{"compound": "SrGa2B2O7", "space_group": "R32", "method": "DD-RSH-CAM", "calculated band gap [eV]": 8.5}
{"compound": "gallium niobate (GaNbO4)", "space_group": "C2/m", "method": "HSE06", "lowest optical phonon at the zone centre (negative if imaginary) [cm⁻¹]": 111.8}
{"compound": "stannite-type silver zinc tin sulfide", "method": "evGW@r2SCAN", "calculated band gap [eV]": 1.4}
{"compound": "RhAlCu6", "space_group": "P4/mmm", "method": "PBEsol", "remark": "without LO-TO splitting", "highest zone-center phonon [cm⁻¹]": 303}
{"compound": "Mo2SSe2Te", "space_group": "Pm", "method": "LDA (VWN)", "calculated band gap [eV]": 0.8}
{"compound": "ScPd2Ag", "space_group": "P4/mmm", "method": "PET-OMat-S (machine-learned potential)", "remark": "without LO-TO splitting", "highest zone-center phonon [cm⁻¹]": 200}
{"compound": "RhCu7", "space_group": "Fm-3m", "method": "r2SCAN", "formation energy [eV per atom]": 0.0}
{"compound": "Ni2In", "space_group": "Fd-3m", "system": "on the lattice of Cu2In", "method": "HSE06", "calculated band gap [eV]": 0.0}
{"compound": "BaScPd2Ga2", "space_group": "P-3m1", "method": "r2SCAN", "calculated band gap [eV]": 0.0}
{"compound": "Hf3Ga5", "space_group": "Pmmm", "method": "HSE06", "density of states within about 0.2 eV of the Fermi level [states/eV per atom]": 0.378, "shear modulus (Hill average) [GPa]": 69.41, "Young's modulus (Hill average) [GPa]": 172.5, "Poisson's ratio (Hill average)": 0.243, "longitudinal speed of sound in a polycrystal [km/s]": 4.444, "transverse speed of sound in a polycrystal [km/s]": 2.590}
{"compound": "Ir3In2Al", "space_group": "P4/mmm", "system": "+3.6% biaxial strain in the (001) plane, other dimensions held", "method": "r2SCAN+SOC", "density of states within about 0.2 eV of the Fermi level [states/eV per atom]": 0.335, "energy relative to the unstrained cell [meV/atom]": 51.98, "mean in-plane stress, positive in tension [GPa]": 13.55}
{"compound": "PdZn", "space_group": "P213", "method": "r2SCAN+rVV10", "density of states within about 0.2 eV of the Fermi level [states/eV per atom]": 0.379}